DFT results

Within r2SCAN, the (100) surface of ZrSnS4 [P21, no. 4] (18.7 Å thick film) is found to have an E_surf of 0.46 J m⁻².
Within r2SCAN, ordered Zn0.6Cd0.4S0.8Se0.2 [P1, no. 1] is found to have a directional harmonic mean hole mass ⟨1/mh*⟩⁻¹ of 0.359 m₀ and an alloy formation enthalpy from the I-4 parent compounds Cd5S4Se and Zn5S4Se of 8.100 meV/atom.
V_Nb^{0} in NiNb2S6 [C2/m, no. 12] (pure-element reservoirs, 27-atom supercell) was studied in HSE06 (remark: doubtful: it includes the strain energy of another functional's geometry), where its defect formation enthalpy ΔHf equals 7.07 eV.
Within PBEsol, Al_Ti in rocksalt TiN (substitution level 1/16) is found to have a density of states within about 0.4 eV of the Fermi energy of 0.371 states/eV per atom.
Li3PTe2Se2 [Pc] was studied in SOGGA, where its mean atomic volume equals 25.1 A^3/atom.
Within HSE06+D3(BJ), a neutral V vacancy in VSnS3Te [P3m1] (24-atom cell) is found to have a density of states within about 0.4 eV of the Fermi energy of 0.111 states/eV per atom, an electron spin polarization in an energy window around EF of 9.69 %, a net spin magnetic moment per cell of 3.001 μ_B and a maximum site-projected spin moment of 1.245 μ_B.
Within PBEsol+DMFT, TiPtAu [I4mm] is found to have a long-time d-shell moment in the paramagnet (maximum over sites) of 0.106 μ_B, an instantaneous d-shell moment (maximum over sites) of 1.570 μ_B and a quasiparticle mass enhancement factor m*/mb of 1.119.
Lu2Ge2O7 [C2/m, no. 12] was studied in r2SCAN (remark: doubtful), where its directional harmonic mean hole mass ⟨1/mh*⟩⁻¹ equals 2.750 m₀.
Within PBEsol, the (001) surface of TaPt2 [Cmcm, no. 63] (11.8 Å thick film) is found to have an E_surf of 2.07 J m⁻².
Within r2SCAN, ordered Sr2AsCl0.5Br0.5 [P2/m, no. 10] is found to have a ΘD (elastic) of 228.6 K.
Within PBEsol, ZrNiSi [P4/nmm, no. 129] is found to have a wavenumber of the lowest-lying optical phonon at the Brillouin zone centre (negative if imaginary) of 145.5 cm⁻¹.
The (101) surface of Sc3Ni2Ga [P4/mmm] (12.0 Å film) was studied in optB86b-vdW, where its vacuum work function equals 3.82 eV.